Within DFT (r2SCAN), ScPd6In2 intermetallic [P-62m] is found to have a formation enthalpy of -0.61 eV/atom.
Within DFT (r2SCAN), ZnGa2SnN4 (zinc gallium tin nitride) [Pm] is found to have a formation enthalpy of -0.32 eV/atom.
Within PET-OMAD-S+D3(BJ) (machine-learned potential), Li2CdGeSe2Te2 [Aem2] is found to have a formation enthalpy of -0.46 eV/atom.
WAs2 [Pa-3] was studied in PET-MAD-S 1.6 (machine-learned potential), where its formation enthalpy equals 0.46 eV/atom.
C28H24N2O4S4 [P-1] was studied in DFT (LDA) (remark: doubtful: it includes the strain energy of another functional's geometry), where its formation enthalpy equals -0.19 eV/atom.
Within vdW-DF, Cu3PSe4 [I-42m] is found to have a formation enthalpy of -0.08 eV/atom.
Within DFT (r2SCAN), MgNi5Al2 intermetallic [I4/mmm] is found to have a formation enthalpy of -0.38 eV/atom.
Mn8Ge (manganese germanide) [I4/mmm] was studied in DFT-PBEsol, where its formation enthalpy equals -0.06 eV/atom.